Computed values

When layered hexagonal (held flat) AlN with O on 6.25% of the anion sites and compensating vacancies on 2.08% of the cation sites (clamped to the wurtzite phase's (0001) plane at -2% biaxial strain, Al47N45O3 cell) is calculated with r2SCAN+rVV10, the effective coordination number (ECN) of Al is 3.3, the mean bond length around Al is 1.772 Å, the effective coordination number (ECN) of N is 3.3, the mean bond length around N is 1.775 Å, the effective coordination number (ECN) of O is 2.1 and the mean bond length around O is 1.724 Å.
We ran r2SCAN+rVV10//rev-vdW-DF2 on SiHCl2/CoSi(100) (Co/Si termination, acac precoverage 2.6 × 10¹⁴ cm⁻²) (1.56 nm² cell, acac: acetylacetonate) (remark: the same calculation in rev-vdW-DF2 missed its lab check on clean surfaces; the slab's lower magnetic state isn't used; the clean surface's cell may differ in width) and found that its shift in adsorption energy vs. the clean surface (positive if weaker) is 0.66 eV.
When O diffusion along the coincidence interface of Cu(001) with TiN(001) (13:9 lattice match, 33.7° rotation, strains of 1.5% and 1.5% in TiN) is calculated with r2SCAN (remark: this method missed its lab check; an idealized interface), the energy change on segregation from the lowest-energy site in bulk Cu (negative if energetically favourable) is -2.20 eV.
We ran r2SCAN+rVV10 on a cluster of 6 Mn atoms on the bare TiC(100) surface (energetically preferred 3D or upright adsorption geometry) and found that its shortest Mn-Mn distance in the cluster is 2.57 Å, its shortest bond length to surface C is 1.95 Å, its sum of the Bader charges of the cluster atoms is 1.52 e, its m_s of the cluster (Hirshfeld, net) is 9.1 μB and its cluster/support interaction energy with the isolated cluster kept at its adsorbed geometry (positive for attraction) is 10.61 eV.
When gaseous Ge(O)Me (name: methyloxogermanium) is calculated with binary-encounter-Bethe (BEB) theory on G0W0 levels//ωB97X-D3(BJ) (remark: not checked against measurements), the k_iz (Maxwellian, T_e = 2 eV) is 2.5e-16 m³/s, the k_iz (Maxwellian, T_e = 3 eV) is 1.9e-15 m³/s, the k_iz (Maxwellian, T_e = 5 eV) is 1.2e-14 m³/s and the k_iz (Maxwellian, T_e = 10 eV) is 6e-14 m³/s.
When monoclinic (P21/c) Hf0.5Zr0.5O2 with uncompensated vacancies on 3.12% of the O sites (clamped to the polar phase's (001) plane at -2% biaxial strain, in its own lowest orientation, one quasi-random Hf16Zr16O62 cell) is calculated with r2SCAN+rVV10, the Bader charge of Hf (average) is 2.71 e, the Bader charge of Zr (average) is 2.52 e and the Bader charge of O (average) is -1.35 e.
We ran LDA on a bilayer of H-MoSTe (Te-Mo-S from the bottom) on H-MoSTe (S-Mo-Te from the bottom) midway between AbA BaB and AbA CbC stacking (stacking sequence read from the bottom up, capital letters denote anions) (remark: not checked against measurements) and found that its ΔE_tot w.r.t. AbA BaB stacking is 50.54 meV per unit cell and its interlayer spacing d (between the facing atomic planes) is 3.696 Å.
When an O atom (bonded to 3 In and 1 Zn; 3.19 Å from the defect) at an O vacancy holding two H (charge 0; as two H on metals; the missing O was bonded to 4 Zn; nearest metals Zn at 1.9 Å, Zn at 1.9 Å, Zn at 1.9 Å, Zn at 2.2 Å and Ga at 3.5 Å) in amorphous In-Ga-Zn oxide (In:Ga:Zn = 5:1:6) is calculated with HSE06 on r2SCAN geometries (remark: such values missed their lab check; a learned potential made the glass; the sign means little, as η is near 1), the ¹⁷O C_Q is 1.97 MHz.
When interstitial H in amorphous In-Ga-Zn oxide (In:Ga:Zn = 3:1:1) (168-atom sample no. 6) is calculated with r2SCAN + transition-state theory (remark: a learned potential made the glass; the activation energy is too high, to judge by measurements), the activation energy of the defect diffusion coefficient, charge +1, 100–400 °C is 1.35 eV and the log10 of the pre-exponential factor of the diffusion coefficient in cm²/s, q = +1, from 100 to 400 °C is -2.4.
We ran r2SCAN molecular dynamics on a recoiling O atom in InGaZnO4 (layered, Ga/Zn-ordered structure, axes b < a < c, bonded to 3 In and 1 Zn, 182-atom cell at 0 K, kicked about 3° off [-100], 30° from pointing at a bonded neighbour, on a line that passes 1.1 Å from the In atom 1.9 Å ahead) (remark: may be off, as a trajectory didn't conserve energy well) and found that its maximum PKA displacement at a recoil energy of 15.7 eV is 2.98 Å and its maximum PKA displacement at a recoil energy of 17.2 eV is 3.10 Å.
When interstitial H in amorphous In-Zn oxide (In:Zn = 1:2) (156-atom sample no. 6) is calculated with HSE06 (relaxed in HSE06) + transition-state theory with r2SCAN prefactors (remark: a learned potential made the glass; the activation energy is too high, to judge by measurements), the log10 of the pre-exponential factor of the diffusion coefficient in cm²/s, q = +1, from 100 to 400 °C is -0.6.
When Zn-Sn co-doped wurtzite GaN with 25% Zn and 25% Sn on the cation sites (stress-free, Ga24Zn12Sn12N48 SQS supercell, one configuration) is calculated with r2SCAN+rVV10, the Bader charge of Ga (average) is 1.66 e, the Bader charge of Zn (average) is 1.12 e, the Bader charge of Sn (average) is 2.02 e and the Bader charge of N (average) is -1.61 e.
When the band of the bend of OH bonded to Si and Zr (mixed with the Si-O stretch of OH bonded to Si; one mode per cell) at the reacting site before the step Zr-O-H* + Hf(NMe2)4 → Zr-O-Hf(NMe2)3* + HNMe2 (earlier: ZrCl4 binds at O-H and loses Cl as HCl, then H2O replaces the grafted group's Cl with OH, releasing HCl (three times)) on (101) surface of α-cristobalite SiO2 with 4.9 Q³ silanols/nm² (supercell cross-section 1.6 nm²) is calculated with PBEsol (remark: not checked against measurements), the infrared band strength per cell for out-of-plane polarisation is 38 km/mol.
When an isolated Ni adatom on a 1T-PtSe2 monolayer is calculated with HSE06//r2SCAN+rVV10 (remark: the same calculation in r2SCAN+rVV10 missed its lab check on barriers), the adatom migration barrier for hopping in the most favourable direction is 0.111 eV.
When C incorporated on the O sublattice in A-type La2O3 (total magnetic moment 0 μB for q = +4 and 1 μB for q = +3, metastable configuration at q = +3) is calculated with r2SCAN (remark: it has rearranged away from the named sites; one charge is never the lowest (negative U)), the ΔQ (+4/+3) is 3.30 amu^½ Å and the maximum displacement of any atom between the q = +4 and q = +3 geometries is 0.14 Å.
When single Zr atom on freestanding h-BN monolayer with a 21.8° tilt grain boundary of pentagon-heptagon (5-7) pairs containing N-N bonds is calculated with HSE06+rVV10 on r2SCAN+rVV10 geometries (remark: not checked against measurements; the highest hop lies on one face, not in the crossing; assumes that the spin changes freely), the activation energy for penetration of the sheet from its lowest-energy site is 3.52 eV.
We ran transition-state theory with Eckart tunneling on ωB97M-V//ωB97X-D3(BJ) on the gas-phase protolysis Ta((CH3)3CN)(N(CH3)2)3 + CH3CH(CH3)OH → Ta(CH3CH(CH3)O)((CH3)3CN)(N(CH3)2)2 + HN(CH3)2 (remark: this method missed its lab check on rates; overstated, as the saddle lies below the reactants) and found that its log10(k_∞/cm³ molecule⁻¹ s⁻¹) at 100 °C is -12.3, its log10(k_∞/cm³ molecule⁻¹ s⁻¹) at 200 °C is -13.2, its log10(k_∞/cm³ molecule⁻¹ s⁻¹) at 300 °C is -13.7 and its log10(k_∞/cm³ molecule⁻¹ s⁻¹) at 400 °C is -14.0.
When O diffusion along the Σ17 (410)[001] symmetric tilt grain boundary in fcc Cu is calculated with PBEsol (remark: the same calculation in r2SCAN missed its lab check), the energy change on segregation from the lowest-energy site in bulk Cu (negative if energetically favourable) is -1.28 eV.
We ran optB86b-vdW on r2SCAN geometries on vacancy-mediated Be diffusion in CoSi2 (space group Fm-3m) (on the Si sublattice, in a pair with one Si vacancy) (remark: not checked against measurements; an upper bound; activation energies built on it missed their lab check) and found that its activation energy for migration in three dimensions is 1.48 eV and its maximum saddle-point energy of the dopant-moving jumps, with the lowest dopant–vacancy pair as zero is 0.96 eV.
We ran optB88-vdW//rev-vdW-DF2 on the reaction SiBr2CH3* → SiBrCH3* + Br* on Si-terminated ZrSi2(021) (axes c < a < b) (remark: not checked against measurements) and found that its energy of reaction with all species adsorbed separately is -0.60 eV.
We ran RPBE on r2SCAN geometries on the recoil ejection of Hf from the surface of amorphous HfO2 with 6.7 OH per nm², then with OH replaced by Cl at 3.3 per nm² (kick along the outward normal to Hf, 5 Hf-O and 2 Hf-Cl bonds to the surface, 3.39 Å below the highest atom, 1.19 nm² cell at 0 K) (remark: not checked against measurements; a learned potential made the glass) and found that its neutral Hf removal energy at frozen geometry is 21.65 eV.
We ran r2SCAN+rVV10 on single Re atom on unsupported 1H-phase WS2 monolayer with a pore left by removing one W and its full shell of six S (adsorption site, 74-atom periodic sheet) and found that its E_HOMO − E_vac (atom side) is -5.76 eV and its energy of the lowest unoccupied state referenced to the atom-side vacuum level is -5.26 eV.
When a Zn atom (with a share of the trapped electrons; neighbours O at 1.92, 1.99 and 2.04 Å; nearest metal Zn at 2.51 Å; 1.68 Å from the defect) at an O vacancy (charge 0; the missing O was bonded to 1 In, 1 Ga and 2 Zn; nearest metals Zn at 1.7 Å, In at 1.7 Å, Zn at 1.8 Å, Ga at 2.4 Å and Ga at 3.6 Å) in amorphous multicomponent oxide with In, Ga and Zn cations in a mole ratio of 1:4:1 is calculated with HSE06 ΔSCF on r2SCAN geometries (remark: not checked against measurements; a learned potential made the glass), the core-electron binding energy shift ΔCEBE of Zn 2p from the Zn mean in the defect-free film is 0.03 eV.
We ran PBEsol ΔSCF on r2SCAN+rVV10 geometries on a surface Ti atom (bonded to 8 Si, and to Cl of the adsorbate; 0.1 Å above the adsorbate-free surface's top heavy atom; one of 3 alike) beside reacted GaCl3 (split into Ga (on Si) and 3 × Cl (on Ti)) on clean C54-TiSi2(001) slab (adsorption density 0.64 nm⁻²) (remark: its lab check passed, but had no case like this; the thin slab distorts; the surface is metastable, as it has a lower form; other products may be lower) and found that its Ti 2p3/2 core-level shift with respect to the substrate line is 0.79 eV.
We ran RPBE//rev-vdW-DF2 on CH3CCCCH2* → CH3CC* + CH2C* on AlCl-precovered (4.9 nm⁻²) Al/Rh-terminated RhAl(110) (cell cross-section 1.01 nm^2) (remark: an adsorbed state may be short-lived) and found that its forward barrier E_a,fwd, referenced to the adsorbed reactant is 0.96 eV.
When a Ga atom (with a share of the trapped electrons; neighbours O at 1.88, 1.89 and 1.98 Å; nearest metal Ga at 2.60 Å; 1.68 Å from the defect) at an O vacancy (charge 0; the missing O was bonded to 1 In and 2 Ga; nearest metals Ga at 1.5 Å, Ga at 1.7 Å, In at 2.7 Å, Ga at 3.3 Å and Zn at 3.6 Å) in amorphous multicomponent oxide with In, Ga and Zn cations in a mole ratio of 3:2:1 is calculated with r2SCAN (remark: a learned potential made the glass), the gain ΔN_s in sphere-integrated s-state occupation, referenced to the same atom in the defect-free system is 0.07.
When the reaction HF(g) → HF(surface, split or whole) on rearranged bare monoclinic ZrO2(001) after adsorption of 2.8 HF/nm² (1.07 nm^2 surface supercell) is calculated with r2SCAN+rVV10 (remark: not checked against measurements; a rebuilt layer, which a real surface needn't reach), the mean energy change of the reaction on going from zero to this coverage is -2.47 eV and the incremental reaction energy, averaged from 0.9 per nm² up to this coverage is -2.33 eV.
We ran RPBE on r2SCAN geometries on an extra K atom in amorphous Ni60Nb40 (relaxed from the largest voids, mean over sites) (remark: not checked against measurements; a learned potential made the glass) and found that its incorporation energy with respect to bulk K is 5.01 eV and its solution energy at the transition state of the lowest-barrier hop (bulk K reference) is 6.53 eV.
We ran r2SCAN on an O atom (bonded to 1 In and 2 Ga; 2.60 Å from the defect) at an O vacancy (charge 0; the missing O was bonded to 3 In and 1 Ga; nearest metals Ga at 1.6 Å, In at 2.1 Å, In at 2.6 Å, In at 2.6 Å and Ga at 3.6 Å) in amorphous In-Ga-O with In:Ga = 1:1 (remark: such values missed their lab check; a learned potential made the glass; the sign means little, as η is near 1) and found that its ¹⁷O C_Q is 3.30 MHz and its η_Q is 0.92.
We ran rev-vdW-DF2 on the bond-breaking step SiI3OH* → SiI3* + OH* on the Mo/Si-terminated (110) slab of tetragonal MoSi2 (remark: not checked against measurements) and found that its energy of reaction with all species adsorbed separately is 0.01 eV.
We ran r2SCAN on an ordered alloy with Bi on 1 of 8 As sites in GaAs (space group F-43m) (neutral Ga8As7Bi cell of symmetry F-43m, in shear on (111) along [11-2], other stresses relaxed) and found that its bond distance r_Ga–Bi (bond with the largest elongation, shear strain 38.5%) is 2.811 Å.
When Zn replacing Al near the interface of an amorphous Al2O3 layer on amorphous InGaZnO4 (0.4 Å from interface 2 in a-Al2O3, coordinated by 4 O) is calculated with HSE06 (remark: one site in one model; a metastable level; not converged with the cell's size; this method missed its lab check; includes rebonding), the vertical trap level E_T − E_V(a-InGaZnO4) for charge 0 → -1 is 3.11 eV, the E_relax after vertical transition (0 → -1) is 1.97 eV and the ΔQ (0/-1) is 15.9 amu^½ Å.